Simulation summary

Compound; Symmetry; Case; Method; Remark; Result; expt.
Hf3B2N; P-3m1; -1.2% uniaxial strain along [0001]; AM05; -; mean density of states in a window of roughly ±0.2 eV centred on EF 0.255 states/eV per atom; -
BaTiP2; R-3m; -; HSE06; -; "mean density of states in a window of roughly ±0.2 eV centred on EF 0.144 states/eV per atom; G_Hill 42.92 GPa; Young's modulus (Voigt–Reuss–Hill average) 108.3 GPa; c11 119.8 GPa; c12 39.07 GPa; c13 54.68 GPa"; -
W-Ni compound W7Ni; Im-3m; -; HSE06; -; mean density of states in a window of roughly ±0.2 eV centred on EF 0.299 states/eV per atom; -
hafnium niobium carbide HfNbC2; P4/mmm; -; r2SCAN+rVV10; -; "mean density of states in a window of roughly ±0.2 eV centred on EF 0.280 states/eV per atom; mean magnitude of the group velocity on the Fermi surface 7.593 10⁵ m/s"; -
titanium copper telluride Ti6CuTe2; P-62m; on the lattice of Zr6CuTe2; HSE06; -; mean density of states in a window of roughly ±0.2 eV centred on EF 0.422 states/eV per atom; -
monoclinic Pt3Si; -; +0.75% biaxial strain in the (001) plane; PBEsol; -; "mean density of states in a window of roughly ±0.2 eV centred on EF 0.218 states/eV per atom; energy relative to the unstrained structure 1.396 meV per atom; average in-plane stress (tensile positive) 2.026 GPa"; -
Sc5PSe4; I4/m; at 8 GPa; SCAN; -; mean density of states in a window of roughly ±0.2 eV centred on EF 0.450 states/eV per atom; -
manganese ditelluride; R-3m; -2.4% biaxial strain in the (0001) plane, other dimensions held; LDA; -; "mean density of states in a window of roughly ±0.2 eV centred on EF 0.740 states/eV per atom; spin polarization near the Fermi level -23.87 %; largest local spin magnetic moment μ_spin 2.912 Bohr magnetons"; unstrained MnTe2 (pyrite, Pa-3): ordered moment 5 μB (for Mn)
Mn3Fe2Pd; P3m1; -; WC; not the ground state; "mean density of states in a window of roughly ±0.2 eV centred on EF 1.376 states/eV per atom; spin polarization near the Fermi level -21.61 %; largest local spin magnetic moment μ_spin 3.362 Bohr magnetons"; -
barium palladium antimonide BaPdSb; P6_3/mmc; -; PBEsol+SOC; -; mean density of states in a window of roughly ±0.2 eV centred on EF 0.884 states/eV per atom; -
Ni-Cu compound Ni3Cu7; Cm; -; r2SCAN; -; mean density of states in a window of roughly ±0.2 eV centred on EF 0.570 states/eV per atom; -
Sc-Pt-Cd compound ScPt2Cd; Fm-3m; -; r2SCAN; -; "mean density of states in a window of roughly ±0.2 eV centred on EF 0.442 states/eV per atom; mean magnitude of the group velocity on the Fermi surface 8.009 10⁵ m/s"; -
TaNi3; Pmmn; +2% uniaxial strain along [100]; r2SCAN; -; "mean density of states in a window of roughly ±0.2 eV centred on EF 0.586 states/eV per atom; energy relative to the unstrained structure 4.456 meV per atom; uniaxial stress (tension positive) 6.028 GPa"; -
Sn2SiGe2; R3m; -; revTPSS; -; mean density of states in a window of roughly ±0.2 eV centred on EF 0.119 states/eV per atom; -
magnesium titanium nitride MgTi2N; C2/m; -; PBEsol; -; "mean density of states in a window of roughly ±0.2 eV centred on EF 0.715 states/eV per atom; mean magnitude of the group velocity on the Fermi surface 2.485 10⁵ m/s"; -
Cr-Fe-Co-Al compound CrFeCo4Al2; R-3m; -; PBEsol; -; "mean density of states in a window of roughly ±0.2 eV centred on EF 0.599 states/eV per atom; spin polarization near the Fermi level 94.22 %; largest local spin magnetic moment μ_spin 2.681 Bohr magnetons"; -
Mn-Fe-Al compound Mn2Fe3Al4; P-3m1; at 4 GPa; WC; -; "mean density of states in a window of roughly ±0.2 eV centred on EF 0.840 states/eV per atom; spin polarization near the Fermi level -25.84 %; largest local spin magnetic moment μ_spin 1.635 Bohr magnetons"; -
Ti-Nb-Cu compound Ti2NbCu6; P6/mmm; -; optB88-vdW; -; mean density of states in a window of roughly ±0.2 eV centred on EF 0.581 states/eV per atom; -
palladium bismuth telluride Pd2BiTe; P-6m2; -; OFR2; -; "mean density of states in a window of roughly ±0.2 eV centred on EF 0.515 states/eV per atom; mean magnitude of the group velocity on the Fermi surface 5.871 10⁵ m/s"; -
Sc-Cd-In compound ScCdIn2; P4/mmm; on the lattice of ScZnIn2; optPBE-vdW; -; "mean density of states in a window of roughly ±0.2 eV centred on EF 0.360 states/eV per atom; mean magnitude of the group velocity on the Fermi surface 7.322 10⁵ m/s"; -
Zr2Si; I4/mcm; +1.2% uniaxial strain along [110]; v2-sregTM; -; mean density of states in a window of roughly ±0.2 eV centred on EF 0.499 states/eV per atom; -
ZrTiN2; C2/m; -4.5% uniaxial strain along [100], other dimensions held; MS2; -; mean density of states in a window of roughly ±0.2 eV centred on EF 0.359 states/eV per atom; -
Ti4P5; I4/m; -; optB88-vdW; -; mean density of states in a window of roughly ±0.2 eV centred on EF 0.412 states/eV per atom; -
Mn-Pt-Al compound MnPtAl; P6_3/mmc; -; AM05+SOC; -; "mean density of states in a window of roughly ±0.2 eV centred on EF 0.658 states/eV per atom; largest local spin magnetic moment μ_spin 3.457 Bohr magnetons; largest magnitude of the atomic orbital moment μL 0.039 Bohr magnetons"; -
Cr3Ge; Pm-3n; -; M06-SX; -; mean density of states in a window of roughly ±0.2 eV centred on EF 0.400 states/eV per atom; -
titanium vanadium nitride Ti3V2N4; C2/m; at 16 GPa; LDA; -; mean density of states in a window of roughly ±0.2 eV centred on EF 0.263 states/eV per atom; -
niobium tungsten molybdenum selenide NbWMoSe6; Cm; -3% biaxial strain in the (010) plane; r2SCAN+D3(BJ); -; "mean density of states in a window of roughly ±0.2 eV centred on EF 0.392 states/eV per atom; energy relative to the unstrained structure 15.41 meV per atom; average in-plane stress (tensile positive) -4.189 GPa"; -
Sc5SeTe4; R-3m; -; WC; -; mean density of states in a window of roughly ±0.2 eV centred on EF 0.744 states/eV per atom; -
NiSi2P3; Imm2; +3% uniaxial strain along [001]; r2SCAN; -; "mean density of states in a window of roughly ±0.2 eV centred on EF 0.198 states/eV per atom; energy relative to the unstrained structure 6.542 meV per atom; uniaxial stress (tension positive) 4.267 GPa"; -
Zr-Ni-Cd compound ZrNi2Cd3; P6/mmm; -; PBEsol; -; mean density of states in a window of roughly ±0.2 eV centred on EF 0.806 states/eV per atom; -
AsTe; Fm-3m; -; PBEsol; -; "mean density of states in a window of roughly ±0.2 eV centred on EF 0.501 states/eV per atom; mean magnitude of the group velocity on the Fermi surface 15.70 10⁵ m/s"; -
Pd-Sn compound Pd7Sn3; C2/m; -; PBEsol; -; "mean density of states in a window of roughly ±0.2 eV centred on EF 0.384 states/eV per atom; G_Hill 43.05 GPa; Young's modulus (Voigt–Reuss–Hill average) 118.7 GPa; Poisson's ratio νH in the Hill approximation 0.379; longitudinal acoustic velocity (polycrystalline average) 4.408 km s⁻¹; speed of sound (shear waves, polycrystal) 1.949 km s⁻¹"; -